TiAg5 (Cmmm), in the MnAg5 lattice
functional: r2SCAN
mean distance to the nearest neighbour: 2.884 Å
mean distance from the Ti site to its 12 nearest neighbours: 2.887 Å

Cd2Hg2ZnSe3S2 (Cm), +2% biaxial strain parallel to (100), zero out-of-plane strain
functional: HSE06
mean distance to the nearest neighbour: 2.558 Å
shortest distance from Hg to its first shell of neighbours: 2.592 Å
longest distance from Hg to its first shell of neighbours: 2.710 Å

Ba2Pd3 (R-3m), in the Ba2Au3 lattice
functional: r2SCAN
mean distance to the nearest neighbour: 3.115 Å
mean distance from the Pd site to its first shell of neighbours: 3.059 Å

Y2Zn2Cd (P4/mbm), on the lattice of Y2Zn2In
functional: r2SCAN
mean distance to the nearest neighbour: 2.786 Å
mean distance from the Cd site to its 4 nearest neighbours: 2.859 Å

Y5Ga3N8 (C222), in the Sc5Ga3N8 lattice
functional: r2SCAN
mean distance to the nearest neighbour: 2.097 Å
mean distance from the Y site to its 6 nearest neighbours: 2.251 Å

HfPdP (P-62m), on the lattice of HfPdAs
functional: r2SCAN
mean distance to the nearest neighbour: 2.530 Å
mean distance from the P site to its first shell of neighbours: 2.586 Å

Y4CuZn (P4/mmm), on the lattice of Y4AgZn
functional: r2SCAN
mean distance to the nearest neighbour: 3.059 Å
mean distance from the Cu site to its 8 nearest neighbours: 3.041 Å

GaAl2B2As5 (R3m), on the lattice of InAl2B2As5
functional: r2SCAN
mean distance to the nearest neighbour: 2.270 Å
mean distance from the Ga site to its 4 nearest neighbours: 2.433 Å

HgO (P63mc)
functional: r2SCAN
remark: doubtful: two programs disagree under PBEsol
mean distance to the nearest neighbour: 2.231 Å
lattice constant c: 11.27 Å

LuScTe2 (P-3m1), on the lattice of LuScSe2
functional: PBEsol
mean distance to the nearest neighbour: 2.717 Å
mean distance from the Te site to its 6 nearest neighbours: 2.744 Å

V5Ru4Pt (P4/mmm), in the V5Ru4Co lattice
functional: r2SCAN
mean distance to the nearest neighbour: 2.565 Å
mean distance from the Pt site to its 14 nearest neighbours: 2.791 Å

Sn7Pb2Si5 (R3m), on the lattice of Sn7Ge2Si5
functional: r2SCAN
mean distance to the nearest neighbour: 2.562 Å
mean distance from the Pb site to its 4 nearest neighbours: 2.737 Å

ZrIrAl (P-62m), in the ZrIrSn lattice
functional: r2SCAN
mean distance to the nearest neighbour: 2.753 Å
mean distance from the Al site to its 4 nearest neighbours: 2.705 Å

SnCd3SeTe3 (Amm2), +3% shear, axes [100] and [010]
functional: HSE06
mean distance to the nearest neighbour: 2.810 Å
shortest distance from Cd to its first shell of neighbours: 2.695 Å
longest distance from Cd to its first shell of neighbours: 2.987 Å

CH8N4O4Te (P-1), +2% biaxial strain parallel to (100), zero out-of-plane strain
functional: r2SCAN+D3(BJ)
mean distance to the nearest neighbour: 1.242 Å
shortest distance from N to its first shell of neighbours: 1.010 Å
longest distance from N to its first shell of neighbours: 1.070 Å

Ta2TiBi (Cmcm), on the lattice of Hf2TiBi
functional: PBEsol
mean distance to the nearest neighbour: 2.926 Å
mean distance from the Ta site to its 12 nearest neighbours: 3.008 Å